Simulation summary

Formula; Case; Theory; Remark; Initial-state Zn 1s core-level binding energy shift relative to the Zn average in the defect-free film [eV]; Initial-state contribution to the Zn 1s binding energy shift, referenced to the same atom with no defect present [eV]
amorphous InGaZnO4 quenched at 3 K/ps; "Zn atom (bonded to 4 O; 3.95 Å from the defect) at an O vacancy holding one H (charge +1; as H on metal; the missing O was bonded to 2 In, 1 Ga and 1 Zn; nearest metals Ga at 1.6 Å, Zn at 2.0 Å, In at 2.2 Å, In at 2.6 Å and Zn at 3.3 Å)"; r²SCAN; "not checked against measurements; a learned potential made the glass; without the cell's charged background, about 0.2 eV higher per unit of positive charge; with the core hole its sign may differ"; 0.50; 0.02